Formula  Symmetry  System  Theory  Remark  Result
trigonal SnCa$_{9}$Ge$_{2}$O$_{3}$  P-3m1, #164  -  PBE  -  energy of formation -1.6 eV per atom
trigonal HfTi$_{2}$CN$_{2}$  P-3m1, #164  point defect $\mathrm{V_{Hf}}$ (q = 0), 24-site supercell, all Δμ = 0 relative to the elemental phases  PBEsol  doubtful: it includes the strain energy of another functional's geometry  defect formation energy 3.9 eV